TiSi₂(001) (Strukturbericht C54, clean surface), surface Ti atom (bonded to H and 7 Si, and to B of the adsorbate; level with the adsorbate-free surface's top heavy atom) beside intact adsorbed BH3, adsorption density 0.64 nm⁻² / RPBE ΔSCF on r2SCAN+rVV10 geometries (remark: its lab check passed, but had no case like this; the thin slab distorts; the surface is metastable, as it has a lower form; a bond of the surface opens) / Ti 2p3/2 chemical shift referenced to the substrate's own Ti 2p3/2 line: 0.50 eV
individual tin atom adsorbed on TiN(111) with a full oxygen adlayer continuing the nitrogen sublattice / rev-vdW-DF2 (remark: the same calculation in r2SCAN+rVV10 missed its lab check on barriers; an idealized termination) / minimum activation energy for surface diffusion by hopping: 0.279 eV
near-interface O vacancy at the nitrided SiO₂/Si(110) interface, 3.4 Å deep in the a-SiO₂ layer measured from interface 1, bonded to 2 Si / HISS (remark: one site in one model; shallow levels aren't counted) / single stable charge state over the full range of E_F in the Si gap: 0.00 e
cubic yttrium oxide in #206, N_O-v_Y associate, charge -1, spin 1/2, on the Y site with 6 O at a mean 2.28 Å, about C1 symmetry, nucleus: Y with 5 O at 2.21 to 2.34 Å and 1 N at 2.55 Å, 2.55 Å from the atom with the most spin / r2SCAN on HSE06 geometries (remark: this charge is never the stable one) / net spin within the atom's Voronoi cell: 0.000 electrons
1.9 F/nm² adsorbed on the initially bare 4H-SiC (112̄0) surface, reaction 1/2 F2(g) → F(surface), surface unit cell of 1.07 nm² / r2SCAN+rVV10 (remark: this method missed its lab check on metals) / average reaction energy from zero to this coverage: -4.78 eV
the gas-phase dissociative ionization e⁻ + AlCl2(OSiMe3) → AlCl2⁺ + OSiMe3 + 2 e⁻ / CCSD(T)//ωB97X-D3(BJ) (remark: not checked against measurements) / thermochemical threshold E_th(0 K): 13.66 eV
gaseous SnMe(OMe), name: methoxo(methyl)tin / binary-encounter-Bethe (BEB) theory on G0W0 levels//ωB97X-D3(BJ) (remark: not checked against measurements) / total electron impact ionisation cross-section at 10 eV: 0.358 Å² / total electron impact ionisation cross-section at 12 eV: 1.13 Å² / total electron impact ionisation cross-section at 15 eV: 2.56 Å² / total electron impact ionisation cross-section at 20 eV: 5.51 Å² / total electron impact ionisation cross-section at 30 eV: 9.40 Å² / total electron impact ionisation cross-section at 50 eV: 12.3 Å²
Zn2SnO4 in P4122, Mg on Sn's site / DD-RSH-CAM / d_min(Mg–O), q = +2: 1.91 Å / distance of the Mg atom from the lattice site, charge +2: 0.54 Å / d_min(Mg–O), q = +1: 1.96 Å / distance of the Mg atom from the lattice site, charge +1: 0.32 Å / d_min(Mg–O), q = 0: 2.00 Å / distance of the Mg atom from the lattice site, charge 0: 0.24 Å